{"formula": "HfTaAlC", "sg": "No. 187", "xc": "MACE-MPA-0 (machine-learned potential)", "stiffness matrix element C44 [GPa]": 103.2, "Poisson's ratio from the Hill-averaged bulk and shear moduli": 0.250, "longitudinal wave velocity of the polycrystalline aggregate [km/s]": 5.210, "transverse elastic wave velocity in the polycrystal [km/s]": 3.009, "Debye temperature from elastic constants [K]": 399.4}
{"formula": "InGa3P3Sb", "sg": "No. 156", "xc": "PET-MAD-S 1.6 (machine-learned potential)", "stiffness matrix element C44 [GPa]": 31.40, "Poisson's ratio from the Hill-averaged bulk and shear moduli": 0.264, "empirically estimated Vickers hardness [GPa]": 5.584, "longitudinal wave velocity of the polycrystalline aggregate [km/s]": 4.937, "transverse elastic wave velocity in the polycrystal [km/s]": 2.798, "Debye temperature from elastic constants [K]": 322.6}
{"formula": "BaCaAuSb", "sg": "No. 216", "xc": "DFT (PBEsol)", "stiffness matrix element C44 [GPa]": 9.77, "Poisson's ratio from the Hill-averaged bulk and shear moduli": 0.342, "longitudinal wave velocity of the polycrystalline aggregate [km/s]": 2.998, "transverse elastic wave velocity in the polycrystal [km/s]": 1.468, "Debye temperature from elastic constants [K]": 158.9}
{"formula": "HfPtZnCu", "sg": "No. 119", "xc": "PET-MAD-S 1.6 (machine-learned potential)", "stiffness matrix element C44 [GPa]": 60.94, "Poisson's ratio from the Hill-averaged bulk and shear moduli": 0.398}
{"formula": "CdRuPdIn", "sg": "F-43m", "xc": "DFT (PBEsol)", "stiffness matrix element C44 [GPa]": 94.45, "Poisson's ratio from the Hill-averaged bulk and shear moduli": 0.326, "longitudinal wave velocity of the polycrystalline aggregate [km/s]": 4.707, "transverse elastic wave velocity in the polycrystal [km/s]": 2.389, "Debye temperature from elastic constants [K]": 314.2}
{"formula": "Ga4AlBP6", "sg": "No. 156", "xc": "PET-MAD-S 1.6 (machine-learned potential)", "stiffness matrix element C44 [GPa]": 50.46, "Poisson's ratio from the Hill-averaged bulk and shear moduli": 0.240, "empirically estimated Vickers hardness [GPa]": 8.358, "longitudinal wave velocity of the polycrystalline aggregate [km/s]": 6.613, "transverse elastic wave velocity in the polycrystal [km/s]": 3.867, "Debye temperature from elastic constants [K]": 480.3}
{"formula": "SrAgPtSi2", "sg": "I-4m2", "xc": "SevenNet-l3i5 (machine-learned potential)", "stiffness matrix element C44 [GPa]": 41.28, "Poisson's ratio from the Hill-averaged bulk and shear moduli": 0.344, "longitudinal wave velocity of the polycrystalline aggregate [km/s]": 4.231, "transverse elastic wave velocity in the polycrystal [km/s]": 2.065, "Debye temperature from elastic constants [K]": 257.8}
{"formula": "Zr2Cd3", "sg": "No. 129", "xc": "MACE-MPA-0 (machine-learned potential)", "stiffness matrix element C44 [GPa]": 43.56, "Poisson's ratio from the Hill-averaged bulk and shear moduli": 0.311, "longitudinal wave velocity of the polycrystalline aggregate [km/s]": 3.630, "transverse elastic wave velocity in the polycrystal [km/s]": 1.901, "Debye temperature from elastic constants [K]": 226.5}
{"formula": "Ba2PdCu", "sg": "R3m", "xc": "MACE-MPA-0 (machine-learned potential)", "stiffness matrix element C44 [GPa]": 2.97, "Poisson's ratio from the Hill-averaged bulk and shear moduli": 0.285, "longitudinal wave velocity of the polycrystalline aggregate [km/s]": 2.081, "transverse elastic wave velocity in the polycrystal [km/s]": 1.140, "Debye temperature from elastic constants [K]": 111.8}
{"formula": "TiMoNiAl", "sg": "No. 216", "xc": "HSE06 hybrid DFT", "stiffness matrix element C44 [GPa]": 54.59, "Poisson's ratio from the Hill-averaged bulk and shear moduli": 0.347, "longitudinal wave velocity of the polycrystalline aggregate [km/s]": 6.046, "transverse elastic wave velocity in the polycrystal [km/s]": 2.927, "Debye temperature from elastic constants [K]": 407.3}
{"formula": "TiSi3C4", "sg": "No. 160", "xc": "PET-OMAD-S (machine-learned potential)", "stiffness matrix element C44 [GPa]": 48.86, "Poisson's ratio from the Hill-averaged bulk and shear moduli": 0.290}
{"formula": "TaMoC2", "sg": "No. 174", "xc": "PET-MAD-S 1.6 (machine-learned potential)", "stiffness matrix element C44 [GPa]": 153.9, "Poisson's ratio from the Hill-averaged bulk and shear moduli": 0.294, "longitudinal wave velocity of the polycrystalline aggregate [km/s]": 6.553, "transverse elastic wave velocity in the polycrystal [km/s]": 3.541, "Debye temperature from elastic constants [K]": 521.2}
{"formula": "ZrPtAg", "sg": "No. 107", "xc": "MACE-MPA-0 (machine-learned potential)", "stiffness matrix element C44 [GPa]": 65.35, "Poisson's ratio from the Hill-averaged bulk and shear moduli": 0.320}
{"formula": "InB3Sb4", "sg": "No. 115", "xc": "MACE-MPA-0 (machine-learned potential)", "remark": "doubtful: it relaxed to a cell whose proportions differ from the given one's by over 8%", "stiffness matrix element C44 [GPa]": 19.47, "Poisson's ratio from the Hill-averaged bulk and shear moduli": 0.369, "empirically estimated Vickers hardness [GPa]": 3.568, "longitudinal wave velocity of the polycrystalline aggregate [km/s]": 4.347, "transverse elastic wave velocity in the polycrystal [km/s]": 1.982, "Debye temperature from elastic constants [K]": 237.8}
{"formula": "Sn2TeS6", "sg": "No. 162", "xc": "PET-OMat-S+D3(BJ) (machine-learned potential)", "stiffness matrix element C44 [GPa]": 8.77, "Poisson's ratio from the Hill-averaged bulk and shear moduli": 0.253}
{"formula": "NaYSeTe", "sg": "No. 160", "xc": "PET-MAD-S 1.6 (machine-learned potential)", "stiffness matrix element C44 [GPa]": 20.15, "Poisson's ratio from the Hill-averaged bulk and shear moduli": 0.228, "longitudinal wave velocity of the polycrystalline aggregate [km/s]": 3.718, "transverse elastic wave velocity in the polycrystal [km/s]": 2.207, "Debye temperature from elastic constants [K]": 238.3}
{"formula": "ZnHg2Te3", "sg": "No. 119", "xc": "Stillinger-Weber (force field)", "stiffness matrix element C44 [GPa]": 17.68, "Poisson's ratio from the Hill-averaged bulk and shear moduli": 0.344, "longitudinal wave velocity of the polycrystalline aggregate [km/s]": 3.006, "transverse elastic wave velocity in the polycrystal [km/s]": 1.465, "Debye temperature from elastic constants [K]": 154.6}
{"formula": "SrSnF6", "sg": "No. 166", "xc": "PET-MAD-S 1.6+D3(BJ) (machine-learned potential)", "stiffness matrix element C44 [GPa]": 18.66, "Poisson's ratio from the Hill-averaged bulk and shear moduli": 0.385, "longitudinal wave velocity of the polycrystalline aggregate [km/s]": 4.254, "transverse elastic wave velocity in the polycrystal [km/s]": 1.838, "Debye temperature from elastic constants [K]": 258.9}
{"formula": "Li2CaTiO4", "sg": "I-42m", "xc": "MACE-MPA-0 (machine-learned potential)", "stiffness matrix element C44 [GPa]": 39.48, "Poisson's ratio from the Hill-averaged bulk and shear moduli": 0.337, "longitudinal wave velocity of the polycrystalline aggregate [km/s]": 5.941, "transverse elastic wave velocity in the polycrystal [km/s]": 2.947, "Debye temperature from elastic constants [K]": 433.4}
{"formula": "TaAlB4", "sg": "No. 191", "xc": "MACE-MPA-0 (machine-learned potential)", "stiffness matrix element C44 [GPa]": 73.63, "Poisson's ratio from the Hill-averaged bulk and shear moduli": 0.304, "longitudinal wave velocity of the polycrystalline aggregate [km/s]": 7.285, "transverse elastic wave velocity in the polycrystal [km/s]": 3.863, "Debye temperature from elastic constants [K]": 623.2}
{"formula": "MgPb3Se3Te", "sg": "No. 160", "xc": "MACE-MPA-0 (machine-learned potential)", "stiffness matrix element C44 [GPa]": 8.84, "Poisson's ratio from the Hill-averaged bulk and shear moduli": 0.389, "longitudinal wave velocity of the polycrystalline aggregate [km/s]": 2.242, "transverse elastic wave velocity in the polycrystal [km/s]": 0.955, "Debye temperature from elastic constants [K]": 99.41}
{"formula": "Mo4ZnGeC2", "sg": "No. 187", "xc": "PET-OMAD-S (machine-learned potential)", "stiffness matrix element C44 [GPa]": 112.5, "Poisson's ratio from the Hill-averaged bulk and shear moduli": 0.302, "longitudinal wave velocity of the polycrystalline aggregate [km/s]": 5.869, "transverse elastic wave velocity in the polycrystal [km/s]": 3.124, "Debye temperature from elastic constants [K]": 441.7}
{"formula": "pyrite-type Ir3Te8", "sg": "No. 148", "xc": "PET-OMAD-S (machine-learned potential)", "stiffness matrix element C44 [GPa]": 61.79, "Poisson's ratio from the Hill-averaged bulk and shear moduli": 0.235, "longitudinal wave velocity of the polycrystalline aggregate [km/s]": 3.850, "transverse elastic wave velocity in the polycrystal [km/s]": 2.265, "Debye temperature from elastic constants [K]": 258.6}
{"formula": "Cd3Zn3S2Se4", "sg": "No. 156", "xc": "Stillinger-Weber (force field)", "stiffness matrix element C44 [GPa]": 30.61, "Poisson's ratio from the Hill-averaged bulk and shear moduli": 0.278, "longitudinal wave velocity of the polycrystalline aggregate [km/s]": 4.611, "transverse elastic wave velocity in the polycrystal [km/s]": 2.558, "Debye temperature from elastic constants [K]": 293.4}